First-principles data

HSE06 on r2SCAN geometries run on amorphous In-Ga oxide (In:Ga = 2:1), In atom (bonded to 5 O and 1 H; to 6 O without the defect; 1.97 Å from the defect) at an O vacancy holding one H (charge +1; as H on metal; the missing O was bonded to 4 In; nearest metals In at 2.2 Å, In at 2.2 Å, In at 2.5 Å, In at 2.6 Å and Ga at 3.6 Å) (remark: such values missed their lab check, which had only other elements; a learned potential made the glass) finished: ¹¹⁵In quadrupole coupling C_Q (eQV_zz/h) = -100 MHz
binary-encounter-Bethe (BEB) theory on G0W0 levels//ωB97X-D3(BJ) run on gaseous AlCpH, name: (cyclopentadienyl)hydridoaluminium (remark: not checked against measurements) finished: total ionization cross section at an incident electron energy of 8 eV = 0.350 Å², total ionization cross section at an incident electron energy of 10 eV = 1.02 Å², total ionization cross section at an incident electron energy of 12 eV = 2.14 Å², total ionization cross section at an incident electron energy of 15 eV = 4.11 Å², total ionization cross section at an incident electron energy of 20 eV = 7.61 Å², total ionization cross section at an incident electron energy of 30 eV = 12.3 Å²
RPBE on rescaled r2SCAN geometries run on Re (P6_3/mmc), O interstitial defect, p(H2O) = p(H2) = 1 bar, assuming no compound formation (remark: the same calculation in r2SCAN missed its lab check on heats of solution) finished: log10 of the oxygen solubility (atoms per host atom) at 100 °C = -40.0, log10 of the oxygen solubility (atoms per host atom) at 400 °C = -23.2, log10 of the oxygen solubility (atoms per host atom) at 800 °C = -15.3
LAK on r2SCAN geometries run on amorphous In-Zn oxide (In:Zn = 1:3), In atom (bonded to 5 O; to 6 O without the defect; 2.70 Å from the defect) at an O vacancy holding one H (charge -1; as H on metal; the missing O was bonded to 3 In and 1 Zn; nearest metals In at 1.6 Å, In at 2.0 Å, Zn at 2.3 Å, In at 2.7 Å and In at 3.6 Å) (remark: such values missed their lab check, which had only other elements; a learned potential made the glass; it may ionize in a larger cell; metals trap two of the electrons, and in HSE06 such forms are almost never as stable as charge +1) finished: ¹¹⁵In quadrupole coupling C_Q (eQV_zz/h) = -243 MHz